DFT results

| formula | space group | system | theory | remark | specific surface energy [J/m^2] |
|---|---|---|---|---|---|
| B4Y | P4/mbm, no. 127 | (101) facet, thickness t = 3.5 Å | HSE | doubtful: it includes the strain energy of another functional's geometry | 2.4 |